DFT results

wurtzite-type GaN with yttrium substituted on 8.33% of the cation sites, (0001) film, in-plane biaxial strain -2%, a single quasi-random Ga44Y4N48 configuration | DFT (r2SCAN) (remark: the same calculation in r2SCAN+rVV10 missed its lab check) | high-frequency relative permittivity ε∞ perpendicular to c: 5.45 | electronic dielectric constant along [0001]: 5.74
Zn-Hf co-doped wurtzite Al0.67Sc0.33N with 2.08% Zn and 2.08% Hf on the cation sites, σ = 0, single SQS configuration, Al30Sc16HfZnN48 | r2SCAN+rVV10 (remark: this method missed its lab check) | high-frequency relative permittivity ε∞ perpendicular to c: 5.06 | electronic dielectric constant along [0001]: 5.33
wurtzite GaN with Lu on 8.33% of the cation sites, (0001) film at -3% biaxial strain, one quasi-random Ga44Lu4N48 cell | DFT-PBEsol (remark: the same calculation in r2SCAN+rVV10 missed its lab check) | high-frequency relative permittivity ε∞ perpendicular to c: 5.82 | electronic dielectric constant along [0001]: 6.21
wurtzite AlN with Mg on 16.7% of the cation sites and Si on 16.7% of the cation sites, (0001) film at -1% biaxial strain, one quasi-random Al32Mg8Si8N48 cell | DFT (r2SCAN) (remark: the same calculation in r2SCAN+rVV10 missed its lab check) | high-frequency relative permittivity ε∞ perpendicular to c: 4.20 | electronic dielectric constant along [0001]: 4.41
wurtzite-type AlN with lutetium substituted on 33.3% of the cation sites, (0001) film, in-plane biaxial strain +2%, a single quasi-random Al32Lu16N48 configuration | r2SCAN+rVV10 (remark: this method missed its lab check) | high-frequency relative permittivity ε∞ perpendicular to c: 5.04 | electronic dielectric constant along [0001]: 5.24
wurtzite-type Al0.67Sc0.33N with lanthanum substituted on 8.33% of the cation sites, (0001) film, in-plane biaxial strain -3%, a single quasi-random Al28Sc16La4N48 configuration | DFT (LDA) (remark: the same calculation in r2SCAN+rVV10 missed its lab check) | high-frequency relative permittivity ε∞ perpendicular to c: 6.00 | electronic dielectric constant along [0001]: 6.11
Mg-Hf co-doped wurtzite AlN with 16.7% Mg and 16.7% Hf on the cation sites, σ = 0, single SQS configuration, Al32Mg8Hf8N48 | r2SCAN+rVV10 (remark: this method missed its lab check) | high-frequency relative permittivity ε∞ perpendicular to c: 4.76 | electronic dielectric constant along [0001]: 5.01
wurtzite GaN with Nd on 4.17% of the cation sites, stress-free, one quasi-random Ga46Nd2N48 cell | hybrid DFT (HSE06) (remark: the same calculation in r2SCAN+rVV10 missed its lab check) | high-frequency relative permittivity ε∞ perpendicular to c: 5.24 | electronic dielectric constant along [0001]: 5.36
Sr-Hf co-doped wurtzite AlN with 8.33% Sr and 8.33% Hf on the cation sites, σ = 0, single SQS configuration, Al40Sr4Hf4N48 | DFT (r2SCAN) (remark: the same calculation in r2SCAN+rVV10 missed its lab check) | high-frequency relative permittivity ε∞ perpendicular to c: 4.67 | electronic dielectric constant along [0001]: 4.88
wurtzite-type GaN with boron substituted on 20.8% of the cation sites, σ = 0, single SQS configuration, Ga38B10N48 | DFT-PBEsol (remark: the same calculation in r2SCAN+rVV10 missed its lab check) | high-frequency relative permittivity ε∞ perpendicular to c: 5.75 | electronic dielectric constant along [0001]: 6.06
Be-Zr co-doped wurtzite AlN with 16.7% Be and 16.7% Zr on the cation sites, σ = 0, single SQS configuration, Al32Be8Zr8N48 | DFT (LDA) (remark: the same calculation in r2SCAN+rVV10 missed its lab check) | high-frequency relative permittivity ε∞ perpendicular to c: 5.48 | electronic dielectric constant along [0001]: 5.71
Zr-substituted wurtzite AlN (cation-site fraction 6.25%) with compensating cation vacancies (cation-site fraction 2.08%), (0001) film, in-plane biaxial strain 0%, a single quasi-random Al44Zr3N48 configuration | DFT-PBEsol (remark: the same calculation in r2SCAN+rVV10 missed its lab check) | high-frequency relative permittivity ε∞ perpendicular to c: 4.83 | electronic dielectric constant along [0001]: 5.10
wurtzite-type Al0.75Sc0.25N with lanthanum substituted on 4.17% of the cation sites, σ = 0, single SQS configuration, Al34Sc12La2N48 | hybrid DFT (HSE06) (remark: the same calculation in r2SCAN+rVV10 missed its lab check) | high-frequency relative permittivity ε∞ perpendicular to c: 4.80 | electronic dielectric constant along [0001]: 4.94
wurtzite-type ZnO with magnesium substituted on 50% of the cation sites, (0001) film, in-plane biaxial strain -3%, a single quasi-random Zn24Mg24O48 configuration | DFT (LDA) (remark: the same calculation in r2SCAN+rVV10 missed its lab check) | high-frequency relative permittivity ε∞ perpendicular to c: 3.66 | electronic dielectric constant along [0001]: 3.79
Mg-Zr co-doped wurtzite AlN with 16.7% Mg and 16.7% Zr on the cation sites, (0001) film, in-plane biaxial strain -3%, a single quasi-random Al32Mg8Zr8N48 configuration | DFT (LDA) (remark: the same calculation in r2SCAN+rVV10 missed its lab check) | high-frequency relative permittivity ε∞ perpendicular to c: 5.35 | electronic dielectric constant along [0001]: 5.58
wurtzite Al0.75Sc0.25N with In on 16.7% of the cation sites, stress-free, one quasi-random Al28Sc12In8N48 cell | hybrid DFT (HSE06) (remark: the same calculation in r2SCAN+rVV10 missed its lab check) | high-frequency relative permittivity ε∞ perpendicular to c: 4.89 | electronic dielectric constant along [0001]: 5.10